Calculated properties

Calculations on orthorhombic Cs2AgNbS4 (Fddd) with r2SCAN+rVV10 yield a ⟨V_Bader⟩(Cs) of 38.6 Å3, a ⟨V_Bader⟩(Ag) of 22.0 Å3, a ⟨V_Bader⟩(Nb) of 13.9 Å3 and a ⟨V_Bader⟩(S) of 34.9 Å3.

Calculations on triclinic C15H13NO4 (P-1) with r2SCAN+rVV10 yield a ⟨V_Bader⟩(C) of 10.0 Å3, a ⟨V_Bader⟩(H) of 4.7 Å3, a ⟨V_Bader⟩(O) of 16.5 Å3 and a ⟨V_Bader⟩(N) of 14.3 Å3.

With r²SCAN, we obtain for cubic LiVCoGa (F-43m) a ⟨V_Bader⟩(Li) of 2.7 Å3, a ⟨V_Bader⟩(V) of 11.5 Å3, a ⟨V_Bader⟩(Co) of 16.1 Å3 and a ⟨V_Bader⟩(Ga) of 15.9 Å3.

Calculations on rhombohedral CsLaIn2Cl6 (R3) with r2SCAN+rVV10 yield a ⟨V_Bader⟩(Cs) of 39.3 Å3, a ⟨V_Bader⟩(La) of 21.7 Å3, a ⟨V_Bader⟩(In) of 33.7 Å3 and a ⟨V_Bader⟩(Cl) of 35.2 Å3.

Calculations on monoclinic CuHgI2 (P2/m) with r2SCAN+rVV10 yield a ⟨V_Bader⟩(Cu) of 15.5 Å3, a ⟨V_Bader⟩(Hg) of 31.0 Å3 and a ⟨V_Bader⟩(I) of 41.0 Å3.

Calculations on tetragonal MnRh14Cu (P4/mmm) with r²SCAN yield a ⟨V_Bader⟩(Mn) of 9.8 Å3, a ⟨V_Bader⟩(Rh) of 14.1 Å3 and a ⟨V_Bader⟩(Cu) of 10.5 Å3.

With r2SCAN+rVV10, we obtain for rhombohedral Hf3NbSe8 (R-3m) a ⟨V_Bader⟩(Hf) of 13.0 Å3, a ⟨V_Bader⟩(Nb) of 13.7 Å3 and a ⟨V_Bader⟩(Se) of 31.0 Å3.

With r2SCAN+U, we obtain for tetragonal FeTiMoO6 (P4_2nm) a ⟨V_Bader⟩(Fe) of 9.0 Å3, a ⟨V_Bader⟩(Ti) of 6.8 Å3, a ⟨V_Bader⟩(Mo) of 8.4 Å3 and a ⟨V_Bader⟩(O) of 12.3 Å3.

With r2SCAN+rVV10, we obtain for Ni5AlTe2 (I4/mmm) a ⟨V_Bader⟩(Ni) of 12.8 Å3, a ⟨V_Bader⟩(Al) of 5.0 Å3 and a ⟨V_Bader⟩(Te) of 29.8 Å3.

Calculations on monoclinic Rb3GdBr2Cl4 (C2) with r2SCAN+rVV10 yield a ⟨V_Bader⟩(Rb) of 28.6 Å3, a ⟨V_Bader⟩(Gd) of 16.6 Å3, a ⟨V_Bader⟩(Br) of 43.9 Å3 and a ⟨V_Bader⟩(Cl) of 36.3 Å3.

With r²SCAN, we obtain for orthorhombic EuH2 (Pnma) a ⟨V_Bader⟩(Eu) of 19.8 Å3 and a ⟨V_Bader⟩(H) of 10.1 Å3.

With r2SCAN+rVV10, we obtain for orthorhombic Hg2SnI2 (Cmmm) a ⟨V_Bader⟩(Hg) of 33.9 Å3, a ⟨V_Bader⟩(Sn) of 23.8 Å3 and a ⟨V_Bader⟩(I) of 44.2 Å3.

Calculations on monoclinic Tl2PbHfSe4 (C2/c) with r2SCAN+rVV10 yield a ⟨V_Bader⟩(Tl) of 30.1 Å3, a ⟨V_Bader⟩(Pb) of 25.1 Å3, a ⟨V_Bader⟩(Hf) of 13.7 Å3 and a ⟨V_Bader⟩(Se) of 31.2 Å3.

Calculations on monoclinic Pt3RhTe8 (C2/m) with r2SCAN+rVV10 yield a ⟨V_Bader⟩(Pt) of 21.0 Å3, a ⟨V_Bader⟩(Rh) of 17.9 Å3 and a ⟨V_Bader⟩(Te) of 27.1 Å3.

With r2SCAN+rVV10, we obtain for monoclinic Sr2AlSiP (P2_1/m) a ⟨V_Bader⟩(Sr) of 21.1 Å3, a ⟨V_Bader⟩(Al) of 12.6 Å3, a ⟨V_Bader⟩(Si) of 48.5 Å3 and a ⟨V_Bader⟩(P) of 37.7 Å3.

With r²SCAN, we obtain for cubic Ca19In8N7 (Fm-3m) a ⟨V_Bader⟩(Ca) of 15.1 Å3, a ⟨V_Bader⟩(In) of 44.9 Å3 and a ⟨V_Bader⟩(N) of 20.5 Å3.

With r²SCAN, we obtain for tetragonal CsNa2Cd2F7 (I4/mmm) a ⟨V_Bader⟩(Cs) of 32.6 Å3, a ⟨V_Bader⟩(Na) of 7.9 Å3, a ⟨V_Bader⟩(Cd) of 14.1 Å3 and a ⟨V_Bader⟩(F) of 16.0 Å3.

Calculations on tetragonal YCo9Si4 (I4/mcm) with r²SCAN yield a ⟨V_Bader⟩(Y) of 14.3 Å3, a ⟨V_Bader⟩(Co) of 11.7 Å3 and a ⟨V_Bader⟩(Si) of 12.2 Å3.

With r²SCAN, we obtain for orthorhombic Y3ReO7 (C222_1) a ⟨V_Bader⟩(Y) of 12.5 Å3, a ⟨V_Bader⟩(Re) of 10.7 Å3 and a ⟨V_Bader⟩(O) of 13.8 Å3.

Calculations on orthorhombic Mo4Fe2Si5 (Ibam) with r²SCAN yield a ⟨V_Bader⟩(Mo) of 14.5 Å3, a ⟨V_Bader⟩(Fe) of 10.8 Å3 and a ⟨V_Bader⟩(Si) of 13.1 Å3.

Calculations on monoclinic Cs2AgP2O7 (Cc) with r²SCAN yield a ⟨V_Bader⟩(Cs) of 37.6 Å3, a ⟨V_Bader⟩(Ag) of 18.9 Å3, a ⟨V_Bader⟩(P) of 3.0 Å3 and a ⟨V_Bader⟩(O) of 17.5 Å3.

With r2SCAN+rVV10, we obtain for monoclinic BaGeTe3 (C2/m) a ⟨V_Bader⟩(Ba) of 30.5 Å3, a ⟨V_Bader⟩(Ge) of 19.9 Å3 and a ⟨V_Bader⟩(Te) of 43.4 Å3.

With r²SCAN, we obtain for monoclinic Ta2O5 (C2/m) a ⟨V_Bader⟩(Ta) of 10.9 Å3 and a ⟨V_Bader⟩(O) of 19.0 Å3.

With r²SCAN, we obtain for rhombohedral YZr3Zn4 (R-3m) a ⟨V_Bader⟩(Y) of 15.7 Å3, a ⟨V_Bader⟩(Zr) of 17.8 Å3 and a ⟨V_Bader⟩(Zn) of 21.3 Å3.

With r2SCAN+rVV10, we obtain for monoclinic C16H19NO4 (P2_1) a ⟨V_Bader⟩(C) of 8.8 Å3, a ⟨V_Bader⟩(H) of 6.4 Å3, a ⟨V_Bader⟩(O) of 15.2 Å3 and a ⟨V_Bader⟩(N) of 15.6 Å3.

Calculations on hexagonal LaFe6Sn6 (P6/mmm) with r²SCAN yield a ⟨V_Bader⟩(La) of 20.6 Å3, a ⟨V_Bader⟩(Fe) of 14.1 Å3 and a ⟨V_Bader⟩(Sn) of 22.1 Å3.

With r²SCAN, we obtain for tetragonal LaRu2Ga2B (P4/mmm) a ⟨V_Bader⟩(La) of 21.3 Å3, a ⟨V_Bader⟩(Ru) of 17.7 Å3, a ⟨V_Bader⟩(Ga) of 16.7 Å3 and a ⟨V_Bader⟩(B) of 9.0 Å3.

Calculations on orthorhombic Y2Al2Sn (Cmmm) with r²SCAN yield a ⟨V_Bader⟩(Y) of 17.5 Å3, a ⟨V_Bader⟩(Al) of 22.7 Å3 and a ⟨V_Bader⟩(Sn) of 34.6 Å3.

Calculations on tetragonal Ca2LaBiN (P4/mmm) with r2SCAN+rVV10 yield a ⟨V_Bader⟩(Ca) of 14.7 Å3, a ⟨V_Bader⟩(La) of 24.2 Å3, a ⟨V_Bader⟩(Bi) of 50.1 Å3 and a ⟨V_Bader⟩(N) of 18.3 Å3.

With r2SCAN+U, we obtain for Ni2TiO4 (Fd-3m) a ⟨V_Bader⟩(Ni) of 8.4 Å3, a ⟨V_Bader⟩(Ti) of 8.2 Å3 and a ⟨V_Bader⟩(O) of 11.9 Å3.

With r2SCAN+rVV10, we obtain for monoclinic Pt2IrSe6 (C2/m) a ⟨V_Bader⟩(Pt) of 17.6 Å3, a ⟨V_Bader⟩(Ir) of 17.3 Å3 and a ⟨V_Bader⟩(Se) of 23.9 Å3.

With r²SCAN, we obtain for orthorhombic Sc3IrCu (Cmcm) a ⟨V_Bader⟩(Sc) of 13.4 Å3, a ⟨V_Bader⟩(Ir) of 31.6 Å3 and a ⟨V_Bader⟩(Cu) of 21.7 Å3.